Calculations on AgBiTe2 (space group R-3m) with r2SCAN+rVV10 yield an electric field gradient Vzz at Ag of 0.64 ×10²¹ V/m², an electric field gradient asymmetry η at the silver nucleus of 0.00, an electric field gradient Vzz at Bi of 0.15 ×10²¹ V/m², an electric field gradient asymmetry η at the bismuth nucleus of 0.00, a magnitude of CQ(Bi) of 1.54 MHz and a highest NQR transition frequency for Bi of 0.256 MHz.

With DFT (r2SCAN), we obtain for TaCoRh (space group P6₃/mmc) an electric field gradient Vzz at Ta of 12.1 ×10²¹ V/m², an electric field gradient asymmetry η at the tantalum nucleus of 0.00, a magnitude of CQ(Ta) of 926 MHz, a highest NQR transition frequency for Ta of 198 MHz, an electric field gradient Vzz at Co of 6.61 ×10²¹ V/m² and an electric field gradient asymmetry η at the cobalt nucleus of 0.00.